DFT results

compound; method; remark; result
P2_12_12_1 BaSiO3 (001)/Fm-3m CrN (100) interface; r²SCAN+rVV10; -; "work of separation per unit area 0.94 J m⁻²; smallest cross-interface atomic separation 2.07 angstrom; interfacial dipole shift -1.67 eV"
F-43m ZnSe (110)/I-4 ZnIn2Se4 (100) interface; r²SCAN+rVV10; -; "work of separation per unit area 0.26 J m⁻²; smallest cross-interface atomic separation 2.41 angstrom; interfacial dipole shift -0.51 eV"
Pm-3m CoAl (110)/Pnma YScO3 (001) interface; r²SCAN+rVV10; this method failed a lab check: work of separation; work of separation per unit area 1.83 J m⁻²
F-43m CdTe (110)/R3m RbIO3 (11-20) interface; r²SCAN+rVV10; -; "work of separation per unit area 0.48 J m⁻²; smallest cross-interface atomic separation 2.42 angstrom; interfacial dipole shift 1.13 eV"